Computed values

Task: estimate the r²SCAN + spin-orbit coupling result for NaBiCd<sub>2</sub>Cl<sub>8</sub> in P2/m.
Answer: valence spin splitting 0.00 meV, valence spin splitting coefficient α 0.00 eV Å, conduction spin splitting 0.00 meV and conduction spin splitting coefficient α 0.00 eV Å

Q: What does r²SCAN + spin-orbit coupling give for Ba<sub>6</sub>Bi<sub>2</sub>AsP in P2<sub>1</sub>/c?
A: The valence spin splitting is 0.00 meV, the valence spin splitting coefficient α is 0.00 eV Å, the conduction spin splitting is 0.00 meV and the conduction spin splitting coefficient α is 0.00 eV Å.